DFT results

Task: estimate the DFT (PBEsol) result for Sc3PdGa5 (P-62m).
Answer: formation energy -0.78 eV per atom

Q: What does DFT (r2SCAN) give for PbGe2Si3N8 (R-3m, no. 166) (remark: doubtful: two programs disagree under PBEsol)?
A: The formation energy is -0.23 eV per atom.

Task: estimate the BLYP result for LaAu3B (Pm-3m, no. 221).
Answer: formation energy -0.32 eV per atom

Task: estimate the PET-OMat-S (machine-learned potential) result for In3Ga2AlSb6 (Pmm2, no. 25).
Answer: formation energy -0.11 eV per atom

Q: What does PET-OMat-S (machine-learned potential) give for MgZn5 (P-62m, no. 189)?
A: The formation energy is -0.04 eV per atom.

Q: What does DFT (LDA) give for Y2VSbO8 (I-4m2, no. 119) (remark: doubtful: it includes the strain energy of another functional's geometry)?
A: The formation energy is -2.98 eV per atom.

Q: What does DFT (PBEsol) give for ordered In0.8Al0.2N (I-4m2, no. 119)?
A: The formation energy is -0.24 eV per atom.

Task: estimate the DFT (PBEsol) result for ZrSSe (Pnma).
Answer: formation energy -1.44 eV per atom

Task: estimate the DFT (r2SCAN) result for ordered Mg0.25Cd0.75S0.5Te0.5 (Pm, no. 6).
Answer: formation energy -0.81 eV per atom

Q: What does OFR2 give for W2IrPt (Pmmm)?
A: The formation energy is -0.24 eV per atom.

Q: What does PBEsol+SOC give for AlBPSb (P3m1, no. 156)?
A: The formation energy is -0.05 eV per atom.

Task: estimate the hybrid DFT (HSE06) result for Ba2CaPbS4 (P2/m, no. 10) (remark: doubtful: it includes the strain energy of another functional's geometry).
Answer: formation energy -1.83 eV per atom

Task: estimate the TM result for ordered LaZn0.5Hg0.5HfAs3 (Pm, no. 6) (remark: doubtful: it includes the strain energy of another functional's geometry).
Answer: formation energy -0.89 eV per atom

Task: estimate the optPBE-vdW result for Cu2TiTe3 (Imm2, no. 44).
Answer: formation energy -0.26 eV per atom

Task: estimate the hybrid DFT (HSE06) result for PtPd2NiGe2 (P-4m2, no. 115) (remark: doubtful: it includes the strain energy of another functional's geometry).
Answer: formation energy -0.62 eV per atom

Task: estimate the DFT (r2SCAN) result for ordered SnS0.25Se0.25Te0.5 (R-3m, no. 166).
Answer: formation energy -0.32 eV per atom

Q: What does hybrid DFT (HSE06) give for ZrPd5 (Cmmm, no. 65)?
A: The formation energy is -0.76 eV per atom.

Task: estimate the DFT (PBEsol) result for LiPr2O3H (Immm, no. 71).
Answer: formation energy -2.55 eV per atom

Task: estimate the SevenNet-l3i5 (machine-learned potential) result for Sr4CoCuAg2N2 (I4/mmm, no. 139).
Answer: formation energy -0.35 eV per atom

Task: estimate the r2SCAN+D3(BJ) result for ZnSbS3 (C2/m).
Answer: formation energy -0.36 eV per atom

Task: estimate the r2SCAN+SOC result for WSi2C3 (P6_3mc, no. 186).
Answer: formation energy 0.06 eV per atom

Task: estimate the SevenNet-0 (machine-learned potential) result for MgBeZn2Se4 (P3m1, no. 156).
Answer: formation energy -0.83 eV per atom

Task: estimate the DFT (r2SCAN) result for Mg3ZrAu4 (Im-3m, no. 229).
Answer: formation energy -0.55 eV per atom

Task: estimate the r2SCAN+SOC result for PbS2 (I4/mcm, no. 140).
Answer: formation energy -0.35 eV per atom